Calculated properties

r2SCAN+rVV10 gives C10H7N3S2 [P21/m] a mean Bader charge (C) of 0.16 e, a mean Bader charge (H) of 0.09 e, a mean Bader charge (N) of -0.94 e and a mean Bader charge (S) of 0.27 e.
r2SCAN+rVV10 predicts that Rb2LiAlP2 [Ibam] has a mean Bader charge (Rb) of 0.73 e, a mean Bader charge (Li) of 0.87 e, a mean Bader charge (Al) of 2.11 e and a mean Bader charge (P) of -2.22 e.
DFT (r2SCAN) predicts that Ni₃Tb₂Si₅ [#72] has a mean Bader charge (Tb) of 1.56 e, a mean Bader charge (Ni) of -0.80 e and a mean Bader charge (Si) of -0.14 e.
DFT (r2SCAN) predicts that IrBaTl₂O₆ [#31] has a mean Bader charge (Tl) of 1.32 e, a mean Bader charge (Ba) of 1.60 e, a mean Bader charge (Ir) of 2.03 e and a mean Bader charge (O) of -1.05 e.
r2SCAN+rVV10 predicts that YCs₆S₄ [#186] has a mean Bader charge (Cs) of 0.69 e, a mean Bader charge (Y) of 1.88 e and a mean Bader charge (S) of -1.47 e.
r2SCAN+U gives langasite TaFe₃Ba₃Si₂O₁₄ a mean Bader charge (Ba) of 1.66 e, a mean Bader charge (Fe) of 1.88 e, a mean Bader charge (Ta) of 3.04 e, a mean Bader charge (Si) of 3.30 e and a mean Bader charge (O) of -1.45 e.
r2SCAN+rVV10 predicts that MoS₂ [#194] has a mean Bader charge (Mo) of 1.31 e and a mean Bader charge (S) of -0.66 e.
DFT (r2SCAN) gives SrAu3Ga2 [C2/m] a mean Bader charge (Sr) of 1.45 e, a mean Bader charge (Au) of -0.76 e and a mean Bader charge (Ga) of 0.41 e.
r2SCAN+rVV10 predicts that CsAt₂F [#123] has a mean Bader charge (Cs) of 0.86 e, a mean Bader charge (At) of -0.02 e and a mean Bader charge (F) of -0.82 e.
r2SCAN+U predicts that K2Fe(SO4)2·2H2O [P-1] has a mean Bader charge (K) of 0.90 e, a mean Bader charge (Fe) of 1.56 e, a mean Bader charge (H) of 0.63 e, a mean Bader charge (S) of 4.06 e and a mean Bader charge (O) of -1.40 e.
r2SCAN+rVV10 predicts that AlSe [#12] has a mean Bader charge (Se) of -1.50 e.
DFT (r2SCAN) gives ordered Rh₂ZnSn₀.₅Ge₀.₅ [#123] a mean Bader charge (Rh) of -0.57 e, a mean Bader charge (Zn) of 0.53 e, a mean Bader charge (Sn) of 0.76 e and a mean Bader charge (Ge) of 0.45 e.
DFT (r2SCAN) gives Au₃Co₂Zr₃ [#189] a mean Bader charge (Zr) of 1.62 e, a mean Bader charge (Co) of -0.95 e and a mean Bader charge (Au) of -0.99 e.
DFT (r2SCAN) predicts that CeLa₃O₄Se₃ [#38] has a mean Bader charge (La) of 2.05 e, a mean Bader charge (Ce) of 2.01 e, a mean Bader charge (O) of -1.36 e and a mean Bader charge (Se) of -0.92 e.
DFT (r2SCAN) predicts that RuW₃Ta₄ [#47] has a mean Bader charge (Ta) of 0.84 e, a mean Bader charge (W) of -0.70 e and a mean Bader charge (Ru) of -1.27 e.
DFT (r2SCAN) predicts that InRh₂Ba₂ [#71] has a mean Bader charge (Ba) of 1.09 e, a mean Bader charge (Rh) of -1.07 e and a mean Bader charge (In) of -0.05 e.